Calculated properties

Crystal & System & Theory & Remark & Result \\
\hline
hydrogen-passivated Ge(100)-2×1 surface with one hydrogen atom on each dimer atom & etch step (*Ge)GeI3 → *GeI + GeI2(g) (GeI2 leaving; once the site has reacted with 2 HI), 1.28 nm² supercell & rev-vdW-DF2//r2SCAN+rVV10 & r2SCAN+rVV10 missed its lab check on barriers & activation energy E$_{a}$ 0.41 eV; overall barrier height (greatest energy of any state above any preceding one, desorption steps included) 0.86 eV \\
α-quartz SiO$_{2}$(0001) with 9.7 geminal silanols per nm² & reaction O-H* + SiH3(NiPr2) → O-SiH3* + HNiPr2 (first ligand exchange), surface cell area 1.44 nm² & ωB97M-V//r2SCAN+rVV10 & r2SCAN+rVV10 missed its lab check on barriers; the saddle covers only part of the step & activation energy from the adsorbed state 0.23 eV; E$_{TS}$ − E(separated reactants) -0.43 eV; reverse activation barrier measured from the adsorbed final state 0.59 eV; overall kinetic barrier for reaction and desorption (largest cumulative climb between any state and a later one) 0.42 eV \\
Si$_{0.5}$Ge$_{0.5}$(100)-p(2×2) buckled-dimer surface, no adsorbates & etch step (*Ge)2(*SiF)GeF → (*Ge)2GeF2 + *Si (F moving from its neighbour; once the site has reacted with 1 F2), 1.22 nm² supercell & HSE06-D3(BJ)//r2SCAN+rVV10 & r2SCAN+rVV10 missed its lab check on barriers; one random arrangement of the alloy & activation energy E$_{a}$ 2.52 eV; reverse barrier 0.08 eV \\
β-Si$_{3}$N$_{4}$(0001) facet functionalized with F at 6.0/nm² and NH at 6.0/nm² & ligand transfer F* + AlCl(CH3)2 → CH3* + AlFCl(CH3), which hands CH3 to a top Si atom (originally bonded to 3 N and 1 F), surface unit cell of 1.50 nm² & rev-vdW-DF2//r2SCAN+rVV10 & r2SCAN+rVV10 missed its lab check on barriers; a higher saddle may lie on the way & activation energy from the adsorbed state 1.73 eV; E$_{TS}$ − E$_{separated}$ reactants 0.98 eV; reverse reaction barrier with the products still adsorbed 1.65 eV; overall barrier height with desorption, max(E$_{j}$ − E$_{i}$) for state j after state i 1.73 eV \\
dimer-reconstructed Si(100)-(2×1) surface with each dimer atom capped by one Cl & etch step (*Si)2SnCl2 + Cl(g) → (*Si)SnCl3 + *Si• (Cl• breaking the Sn-Si back bond, from the Sn side; once the site has reacted with 1 Cl2; Sn in place of the reacting Si atom), surface unit cell of 1.18 nm² & RPBE//r2SCAN+rVV10 & r2SCAN+rVV10 missed its lab check on barriers; a structure isn't fully relaxed; includes the strain of a crowded layer; its electronic state is in doubt; semilocal DFT tends to lower or remove radicals' barriers & activation energy from the adsorbed state 0.21 eV; reverse barrier 1.10 eV; max_(i<j) (E$_{j}$ − E$_{i}$) along the reaction path 0.21 eV \\